crystal & system & method & shortest bond length from Ga to the ligand's ring N [Å] & longest bond length from Ga to the ligand's ring N [Å] & bond length from Ga to hydroxide [Å] & shortest bond length from Ga to water [Å] & longest bond length from Ga to water [Å] \\
\hline
[Ga(C$_3$H$_4$N$_2$)$_2$(OH)(H$_2$O)$_3$]²⁺ dissolved in water & octahedral, singlet, ligand bound by 2 ring N, protonated at ring N ×2; ligand, in any protonation state: imidazole & B3LYP-D4/C-PCM with no outer waters & 2.016 & 2.027 & 1.872 & 2.107 & 2.130 \\